AlN, Zn_{Al}-Ga_{Al} pair, charge +1, spin 1, about Cs symmetry, nucleus: Al with 4 N at 1.87 to 1.91 Å, 1.91 Å from the atom with the most spin / DD-PBE0 on HSE06 geometries (remark: the isotropic part lacks core polarization) / a_iso(²⁷Al): -11.2 MHz / b(²⁷Al) = (A∥ − A_iso)/2: 0.62 MHz